Calculated properties

With HSE06 on r²SCAN+rVV10 geometries, we obtain for layered hexagonal (held flat) GaN with Li on 4.17% of the cation sites and Zr on 8.33% of the cation sites (stress-free, one quasi-random Ga42Zr4Li2N48 cell) (remark: this method missed its lab check) a calculated bandgap (counting any defect levels) of 2.48 eV.
Calculations on the aqueous cleavage of the In-O bond of [In(OH)3-OSi(OH)3]⁻ (a cluster model of a silicate of In) by F⁻ (3 further explicit waters, etchant at 1 mol/L, a path on which the metal first binds the new group) with LC-ωPBE-D3(BJ)/SMD//B3LYP-D4 (remark: this method missed its lab check; continuum solvation is poor at so high a charge; the metal has fewer neighbors than in many solids, so may react far more easily than its film; the metal may hold too few waters; ωB97M-V's barriers on metals are below measured ones; forms with a further bridge, which can be much lower, were left out) yield a Gibbs free energy barrier at 25 °C (largest rise from the reactants or any preceding minimum) of 48.7 kJ mol⁻¹ and a log10(k_Eyring/s⁻¹) per bond at 25 °C with 1 mol/L etchant of 4.3.
Calculations on a Zn atom (with a share of the trapped electrons; neighbours O at 1.94, 1.99 and 2.03 Å; nearest metal In at 2.56 Å; 1.8 Å from the defect) at an O vacancy (charge 0; the missing O was bonded to 2 In and 2 Zn; nearest metals Zn at 1.8 Å, In at 1.9 Å, Zn at 2.2 Å, In at 2.5 Å and In at 2.9 Å) in amorphous In-Ga-Zn-O (In:Ga:Zn = 2:1:2) with LAK ΔSCF on r²SCAN geometries (remark: not checked against measurements; a learned potential made the glass; it may ionize in a larger cell) yield a Zn 2p core-level binding energy shift relative to the Zn average in the defect-free film of -0.27 eV.
Calculations on a La-for-Ti substitution in anatase TiO2 with r²SCAN with HSE06 band edges (remark: less sure for a partly filled d or f shell; the host's gap is unsure; this method missed its lab check) yield a (-1/+3) level relative to the valence band maximum of 1.07 eV and a (-1/+3) level's depth below the conduction band minimum of 2.56 eV.
With r²SCAN+rVV10, we obtain for polar orthorhombic (Pca21) Hf0.5Zr0.5O2 with Mg on 3.12% of the cation sites and compensating vacancies on 1.56% of the O sites (clamped to the polar phase's (111) plane at +1% biaxial strain, in its own lowest orientation, one quasi-random Zr16Hf15MgO63 cell) a V/N_cation of 33.91 Å3 and an average biaxial film stress σf (compressive negative) of 3.8 GPa.
Calculations on C on O's site next to interstitial H in HfO2 [Pca21] (in its lowest form at each charge) with r2SCAN meta-GGA (remark: not checked against measurements) yield a relaxation volume in charge state -1 with the Fermi level at the valence band maximum of 7.3 Å3, a charge-state -1 relaxation volume, Fermi level pinned to the conduction band edge of 5.5 Å3, a biaxial strain coefficient of the formation energy ((001) plane, tensile strain positive) in charge state -1, Fermi energy at the valence-band maximum of -107 meV/% and a rate of change of formation energy with axial tensile strain, stress applied along [100] only, charge -1, electron chemical potential at the valence band maximum of -25 meV/%.
With CCSD(T)//ωB97X-D3(BJ), we obtain for the gas-phase dissociation NsBu2 → CH3CH2CHNCH(CH3)CH2CH3 + CH3 (parent molecule: di-sec-butylaminyl radical) (remark: not checked against measurements) a bond dissociation energy at 0 K of 0.77 eV.
With rev-vdW-DF2, we obtain for MoOCl adsorbed on the Mo/N-terminated (001) surface of β-Mo2N (remark: this method missed its lab check on binding energies) a harmonic ΔG_ads at 200 °C, 10 Pa of -4.45 eV, a harmonic ΔG_ads at 300 °C, 10 Pa of -4.15 eV and a harmonic ΔG_ads at 400 °C, 10 Pa of -3.85 eV.
Calculations on Mo [No. 229] (in shear on (110) along [1-11], other stresses relaxed) with r2SCAN meta-GGA yield a d(Mo–Mo) (most elongated Mo–Mo bond, shear strain γ = 17.5%) of 2.962 Å, a d(Mo–Mo) (most elongated Mo–Mo bond, shear strain γ = 18.8%) of 2.980 Å, a d(Mo–Mo) (most elongated Mo–Mo bond, shear strain γ = 21%) of 3.012 Å and a d(Mo–Mo) (most elongated Mo–Mo bond, shear strain γ = 24.5%) of 3.054 Å.
With HSE06 on r²SCAN+rVV10 geometries, we obtain for Ba-substituted perovskite SrHfO3 (2 Ba on Sr sites per 8 formula units) (one quasi-random cell, stress-free, space group P21/m) (remark: not checked against measurements) a calculated bandgap of 5.62 eV.
Calculations on polar orthorhombic (Pca21) HfO2 with La on 6.25% of the cation sites and F on 3.12% of the anion sites (stress-free, one quasi-random Hf30La2O62F2 cell, uniform polarization reversal through the tetragonal structure) with r²SCAN+rVV10 (remark: this method missed its lab check; the tetragonal structure is distorted; real films switch at far lower fields) yield an ideal coercive field from the steepest point of the switching energy profile, forward of 15.8 MV/cm and an intrinsic coercive field from max. dE/dP along the path, backward switching of 14.9 MV/cm.
Calculations on the gas-phase reaction AlBrCl2 → AlCl2 + Br with a collision-limit estimate on CCSD(T)//PBE0-D3(BJ) with Lindemann falloff (remark: not checked against measurements) yield an upper bound on the rate constant as log10(k/s⁻¹), 300 °C, 100 Pa N2 of -24.0.